Formula, Symmetry, System, Functional, Remark, Isotropic ¹¹¹Cd hyperfine coupling a [MHz], Axial ¹¹¹Cd hyperfine coupling b (A∥ = a + 2b) [MHz]
bixbyite In2O3, "Ia-3, cubic", "cadmium-for-indium substitution, charge 0, spin 1/2, on the In site with 6 O at a mean 2.19 Å, about C2 symmetry, nucleus: Cd with 6 O at 2.14 to 2.35 Å, part of the defect, 2.14 Å from the atom with the most spin", HSE06, the isotropic part lacks core polarization, 641, 50.9
GaN, -, "pair made of a cadmium-for-gallium substitution and a tin-for-gallium substitution, charge +1, spin 1/2, about Cs symmetry, nucleus: Cd with 4 N at 2.13 to 2.25 Å, part of the defect, 2.25 Å from the atom with the most spin", PBEsol on HSE06 geometries, the isotropic part lacks core polarization, 134, -28.7